Computed values

[PBE] VTa2C3 in P-3m1: electronic DOS in a window of about ±0.4 eV centered on the Fermi energy = 0.424 states/eV per atom
[PBE] Nb in Im-3m, neutral H interstitial, 32-atom cell (remark: doubtful): electronic DOS in a window of about ±0.4 eV centered on the Fermi energy = 1.318 states/eV per atom
[PBE] Ta3Nb5N8 in Pm: electronic DOS in a window of about ±0.4 eV centered on the Fermi energy = 0.195 states/eV per atom
[PBE+D3(BJ)] Hf2ZrSe3Te3 in P3m1, Ti substituting for Hf (site 2 of 2), 1 in 8: electronic DOS in a window of about ±0.4 eV centered on the Fermi energy = 0.256 states/eV per atom
[r2SCAN] α-thorium disilicide: electronic DOS in a window of about ±0.4 eV centered on the Fermi energy = 0.641 states/eV per atom
[WC] InCuAgPt in Pmmm: electronic DOS in a window of about ±0.4 eV centered on the Fermi energy = 0.363 states/eV per atom
[PBE] lithium cuprate in Immm, point defect V_O×, 25-atom simulation cell (remark: doubtful): electronic DOS in a window of about ±0.4 eV centered on the Fermi energy = 0.328 states/eV per atom
[rev-vdW-DF2] Si2GeSn in P3m1 (remark: doubtful: the average over energy may be far from the value at the Fermi level itself, and can even change the other way): electronic DOS in a window of about ±0.4 eV centered on the Fermi energy = 0.147 states/eV per atom
[PBE] SnGe2 in P3m1, Sb substituting for Sn (site 2 of 2), 1 in 8: electronic DOS in a window of about ±0.4 eV centered on the Fermi energy = 0.146 states/eV per atom
[revPBE] MoTiN2 in P-6m2, +0.8% biaxial strain in the (0001) plane: electronic DOS in a window of about ±0.4 eV centered on the Fermi energy = 0.350 states/eV per atom
[WC] Sn2Cu3Ni3 in Pm, point defect Cd_Sn (site 2 of 2), Cd doping level: 25%: electronic DOS in a window of about ±0.4 eV centered on the Fermi energy = 0.561 states/eV per atom
[r2SCAN] Ti3C2Ge in P63/mmc, B substituting for C, 8.33% B: electronic DOS in a window of about ±0.4 eV centered on the Fermi energy = 0.283 states/eV per atom
[PW91] silver, point defect Cu_Ag, on 1 of 27 sublattice sites (remark: doubtful): electronic DOS in a window of about ±0.4 eV centered on the Fermi energy = 0.269 states/eV per atom
[optB88-vdW] GeSb2Se2Te2 in R-3m, As substituting for Se, 1 in 8: electronic DOS in a window of about ±0.4 eV centered on the Fermi energy = 0.307 states/eV per atom
[r2SCAN] NbWO4 in P-6m2 (remark: doubtful): electronic DOS in a window of about ±0.4 eV centered on the Fermi energy = 0.326 states/eV per atom
[PBEsol] Pd2GeSi in Pmn2_1, point defect Sb_Ge, with 25% antimony and -3% equibiaxial strain parallel to (010) in the ordered crystal's frame: electronic DOS in a window of about ±0.4 eV centered on the Fermi energy = 0.288 states/eV per atom
[PBEsol] CaFe2PAs in I4mm, neutral P vacancy, 25-atom cell: electronic DOS in a window of about ±0.4 eV centered on the Fermi energy = 0.685 states/eV per atom, near-EF spin polarization = -14.50 %, net spin magnetisation per cell = 4.758 Bohr magnetons, largest on-site spin moment = 1.616 Bohr magnetons
[r2SCAN] SnGe in P6_3mc, point defect Sn_Ge×, 36-atom simulation cell: electronic DOS in a window of about ±0.4 eV centered on the Fermi energy = 0.046 states/eV per atom
[PBE] rammelsbergite (NiAs2) in Pnnm, Al substituting for Ni, 25% Al: electronic DOS in a window of about ±0.4 eV centered on the Fermi energy = 0.350 states/eV per atom
[PBEsol] CrMoW2N4 in P-3m1 (remark: doubtful): electronic DOS in a window of about ±0.4 eV centered on the Fermi energy = 0.507 states/eV per atom
[PBEsol] TiZrSi4 in Amm2, point defect V_Ti×, 30-atom simulation cell: electronic DOS in a window of about ±0.4 eV centered on the Fermi energy = 0.255 states/eV per atom
[PBEsol] B2 cobalt aluminide in Pm-3m, point defect Co_Al×, 32-atom simulation cell: electronic DOS in a window of about ±0.4 eV centered on the Fermi energy = 0.591 states/eV per atom, near-EF spin polarization = -13.60 %, net spin magnetisation per cell = 2.857 Bohr magnetons, largest on-site spin moment = 1.508 Bohr magnetons
[LDA] PdPt3GeSi3 in Pm, point defect Al_Si (next to 2 Ge, 1 Pd and 5 Pt), Al doping level: 16.7%: electronic DOS in a window of about ±0.4 eV centered on the Fermi energy = 0.242 states/eV per atom
[PBE] NiAs-type platinum monobismuthide, point defect V_Bi×, 48-atom simulation cell (remark: doubtful): electronic DOS in a window of about ±0.4 eV centered on the Fermi energy = 0.546 states/eV per atom
[PBE] WZr4C5 in R-3m, point defect Hf_Zr (site 1 of 2), on 1 of 16 sublattice sites: electronic DOS in a window of about ±0.4 eV centered on the Fermi energy = 0.239 states/eV per atom
[r2SCAN] MoWN2 in P-6m2, +1% biaxial strain in the (0001) plane: electronic DOS in a window of about ±0.4 eV centered on the Fermi energy = 0.565 states/eV per atom
[PBEsol] Ti2Zr in P-6m2, point defect Ta_Zr, on 1 of 12 sublattice sites: electronic DOS in a window of about ±0.4 eV centered on the Fermi energy = 1.199 states/eV per atom
[LDA] Rh3ScB in Pm-3m, point defect C_B, C doping level: 25%: electronic DOS in a window of about ±0.4 eV centered on the Fermi energy = 0.479 states/eV per atom
[r2SCAN] GaAg3 in R-3m: electronic DOS in a window of about ±0.4 eV centered on the Fermi energy = 0.310 states/eV per atom
[PBEsol] Pb3Ge2Si in P3m1: electronic DOS in a window of about ±0.4 eV centered on the Fermi energy = 0.156 states/eV per atom
[PBE] Ta2AsP in Imm2, point defect Sn_Ta (next to 2 As and 4 P), on 1 of 18 sublattice sites: electronic DOS in a window of about ±0.4 eV centered on the Fermi energy = 0.263 states/eV per atom
[PBE] ZrAl3 in C2/m, Hf substituting for Zr, 1 in 8: electronic DOS in a window of about ±0.4 eV centered on the Fermi energy = 0.264 states/eV per atom